- CsC8Te (space group C2/m, No. 12): r2SCAN+rVV10 net magnetization 0.00 μ_B/atom
- titanium(III) oxide (space group Immm, No. 71): r2SCAN+U elastic shear modulus 81 GPa, Young modulus 213 GPa; vs experiment: Ti2O3 (R-3c): shear modulus 94.5 GPa
- Hf4GaGe(321) surface (space group I422, No. 97): r²SCAN γ_surf 2.25 J/m²
- SrPbCdF6 (space group P-3m1, No. 164): r2SCAN+rVV10 elastic shear modulus 28 GPa, Young modulus 77 GPa
- TiNF (space group Pmmn), (001) surface: r2SCAN+rVV10 CBM depth below vacuum (semi-local functional) 5.66 eV, depth of the valence band maximum below the vacuum level in semilocal DFT 6.63 eV
- PbGe12Si11O48 (space group P1, No. 1): HSE theoretical bandgap 4.49 eV
- SnNbS2 (space group P63/mmc): r2SCAN+rVV10 ΔE_f -1.01 eV per atom
- VIO5 (space group P2_1, No. 4): HSE theoretical minimum direct band gap 3.75 eV
- Ca2PbY2O4(BO3)2 (space group P2_1/c, No. 14): r²SCAN V/N 12.2 Å³/atom
- HfGaSb (space group P4/nmm, No. 129): r2SCAN+rVV10 net magnetization 0.00 μ_B/atom
- BaNi3Co2O10 (space group Cmcm, No. 63): r2SCAN+U+rVV10 ΔE_f -1.23 eV per atom
- ordered WSe0.5S1.5 (space group R3m, No. 160): r2SCAN+rVV10 net magnetization 0.00 μ_B/atom
- Sr2TiGeO6 (space group Fm-3m, No. 225), elements: Ge and Ti: r²SCAN lowest E_f(Ge_Ti + Ti_Ge) 0.49 eV
- Nb10Ge7(21-30) surface (space group P-31m, No. 162): r²SCAN (remark: perhaps lowered by a distortion) γ_surf 1.97 J/m²
- ThB2O5 (space group P2_1/c, No. 14): r²SCAN elastic shear modulus 93 GPa, Young modulus 241 GPa
- Ba2LaIn5As6 (space group P3m1, No. 156): r²SCAN net magnetization 0.00 μ_B/atom
- AgPdIn2Te4 (space group I-42m, No. 121): r2SCAN+rVV10 ρ 6.17 g cm⁻³, ΔE vs. competing phases 110 meV per atom, cohesion energy 3.14 eV per atom, total density of states (TDOS) at E_F 0.60 per eV per atom
- Y2SeS2 (space group C2/c, No. 15): HSE theoretical minimum direct band gap 3.35 eV, theoretical band gap with SOC 3.05 eV
- Pd6B (space group Pmn21): r²SCAN net magnetization 0.00 μ_B/atom
- paramelaconite (Cu4O3): r²SCAN ΔE_f -0.65 eV per atom
- AlZr6Nb6N15 (space group C2/m, No. 12): r²SCAN ΔE_f -1.36 eV per atom
- Nd3CuSiS7 (space group P63), (10-12) surface: r²SCAN γ_surf 0.78 J/m²
- Sn5As6 (space group R-3m, No. 166), NSP calculation: r²SCAN V/N 24.4 Å³/atom
- 1T-manganese dioxide (space group P-3m1, No. 164): r2SCAN+U net magnetization 1.00 μ_B/atom
- Sr2GeSe2S2 (space group Ama2): r2SCAN+rVV10 ρ 4.17 g cm⁻³, ΔE vs. competing phases -20 meV per atom, cohesion energy 4.38 eV per atom
- beta-strontium cyanamide: r2SCAN+rVV10 elastic shear modulus 10 GPa, Young modulus 28 GPa
- Cs2ZnTiSe4 (space group Fddd): r2SCAN+rVV10 net magnetization 0.00 μ_B/atom
- GdBi15O16(SO3)8(101) surface (space group P1, No. 1): r²SCAN γ_surf 0.41 J/m²
- BeAl2GeAs4 (space group I-42m, No. 121): r²SCAN theoretical bandgap 1.08 eV
- Mn2GeSi4O12 (space group C2, No. 5): r2SCAN+U+rVV10 ρ 3.88 g cm⁻³, ΔE vs. competing phases 47 meV per atom
- potassium trichlorocuprate(I) (space group Pnma, No. 62): r2SCAN+rVV10 ΔE_f -1.74 eV per atom
- Sb(SO4)F3 (space group P213): r2SCAN+rVV10 interband spacing to the next-higher band at the electron band edge 1.18 eV, smallest energy separation to the next band among states near the valence band maximum 0.00 eV, abs(E_v↑ − E_v↓) 0.00 eV, separation ΔE between the top valence band and the next lower band at the hole band edge 0.00 eV